Task: estimate the r2SCAN+rVV10 result for magnesium tantalum nitride (MgTa₂N₄) (Cmcm).
Answer: shear modulus G 105 GPa and modulus of elasticity 272 GPa

Task: estimate the r2SCAN+rVV10, averaged at 300 K result for niobium dioxide fluoride (Cc).
Answer: avg. mh* 3.29 m_0